Simulation summary

With LAK on r²SCAN geometries, we obtain for an O atom (bonded to 1 Ga and 2 Zn; 3.71 Å from the defect) at interstitial H (charge +1; as a hydroxyl; nearest metals Zn at 2.4 Å, Zn at 2.5 Å, Zn at 2.6 Å, Zn at 2.8 Å and Zn at 2.8 Å) in a-Ga-Zn-O (cation ratio Ga:Zn = 1:5) (remark: such values missed their lab check; a learned potential made the glass) a C_Q(¹⁷O) of 4.05 MHz.
With r²SCAN with a full core hole, we obtain for an O atom (neighbours Zn at 1.88 Å (which has 4 O), Zn at 1.94 Å (4 O), Zn at 1.97 Å (4 O), Zn at 1.99 Å (4 O)) in a-In-Zn-O (cation ratio In:Zn = 1:3) (defect-free quenched configuration #6, spectral broadening 1 eV, measured ZnO peak used as the energy calibration standard) (remark: such values missed their lab check; a learned potential made the glass) a rising-edge energy at 0.25 Mb in the O K-edge absorption spectrum of 532.38 eV, a centroid energy of the O K-edge absorption spectrum between 528 and 548 eV of 538.61 eV, a location of the 1st of 3 maxima in the O K-edge absorption cross-section of 533.9 eV, an O K-edge absorption peak energy (2nd of 3 peaks) of 536.3 eV and an O K-edge XAS peak energy E_peak (3rd of 3) of 544.6 eV.